Computed values

MeCpRh(CHD) + H₂O thermal ALD process for Rh on Rh(100), doses: 10 Pa for 2 s then 100 Pa for 10 s, with 5 s purges, chd: 1,3-cyclohexadiene; a mean-field microkinetic model on optB88-vdW//rev-vdW-DF2 (worse than guessing on published processes) (remark: this model missed its lab check; the model has no sink for the precursor's carbon, so any that stays limits growth; saturation is unsure, as dense layers rebuild the surface; no growth of Rh, with solid C favoured; that may be false, as this functional puts deposition too far uphill); net Rh GPC at 100 °C: 0.00 atoms/nm²; net Rh GPC at 200 °C: 0.00 atoms/nm²